Computed values

A two-dimensional crystal of ordered Hf₀.₅Zr₀.₅SeTe was studied in DFT-HSE06 (remark: doubtful: it includes the strain energy of another functional's geometry), where its energy of mixing from HfSeTe and ZrSeTe as such sheets equals -0.342 meV/atom.